First-principles data

C1 Mg1 N2 (R-3m, #166); r²SCAN+rVV10; a-axis lattice thermal conductivity at room temperature (r2SCAN, phonon BTE) 25.35 W/(m K); b-axis lattice thermal conductivity at room temperature from the Boltzmann transport equation with r2SCAN 25.35 W/(m K); c-axis phonon thermal conductivity κ_ph at room temperature (Boltzmann transport equation, r²SCAN meta-GGA) 27.75 W/(m K); Λ at κ_cum/κ_L = 0.5 (r2SCAN phonon BTE, 300 K) 22.7 nm; mean κ_lat at room temperature with no phonon–isotope scattering (r2SCAN phonon BTE) 27.11 W/(m K); four-phonon contribution to the total scattering rate of heat-carrying phonons at room temperature (BTE, r2SCAN) 26.2 %
chalcopyrite CuAlTe2; r2SCAN; a-axis lattice thermal conductivity at room temperature (r2SCAN, phonon BTE) 9.92 W/(m K); b-axis lattice thermal conductivity at room temperature from the Boltzmann transport equation with r2SCAN 9.92 W/(m K); c-axis phonon thermal conductivity κ_ph at room temperature (Boltzmann transport equation, r²SCAN meta-GGA) 9.79 W/(m K); Λ at κ_cum/κ_L = 0.5 (r2SCAN phonon BTE, 300 K) 150.3 nm; mean κ_lat at room temperature with no phonon–isotope scattering (r2SCAN phonon BTE) 10.11 W/(m K); four-phonon contribution to the total scattering rate of heat-carrying phonons at room temperature (BTE, r2SCAN) 15.5 %; vs experiment: thermal conductivity 0.032 W/(cm K), or 3.2 W/(m K) (chalcopyrite)
Na2 O4 Pt1 Zn1 (P2/m, #10); r2SCAN; a-axis lattice thermal conductivity at room temperature (r2SCAN, phonon BTE) 6.52 W/(m K); b-axis lattice thermal conductivity at room temperature from the Boltzmann transport equation with r2SCAN 15.24 W/(m K); c-axis phonon thermal conductivity κ_ph at room temperature (Boltzmann transport equation, r²SCAN meta-GGA) 4.74 W/(m K); Λ at κ_cum/κ_L = 0.5 (r2SCAN phonon BTE, 300 K) 21.5 nm; mean κ_lat at room temperature with no phonon–isotope scattering (r2SCAN phonon BTE) 8.87 W/(m K); four-phonon contribution to the total scattering rate of heat-carrying phonons at room temperature (BTE, r2SCAN) 10.0 %
ordered Sc0.125Al0.875N (Cm, #8); r2SCAN; a-axis lattice thermal conductivity at room temperature (r2SCAN, phonon BTE) 98.12 W/(m K); b-axis lattice thermal conductivity at room temperature from the Boltzmann transport equation with r2SCAN 105.32 W/(m K); c-axis phonon thermal conductivity κ_ph at room temperature (Boltzmann transport equation, r²SCAN meta-GGA) 101.06 W/(m K); Λ at κ_cum/κ_L = 0.5 (r2SCAN phonon BTE, 300 K) 266.5 nm; mean κ_lat at room temperature with no phonon–isotope scattering (r2SCAN phonon BTE) 102.59 W/(m K); four-phonon contribution to the total scattering rate of heat-carrying phonons at room temperature (BTE, r2SCAN) 1.8 %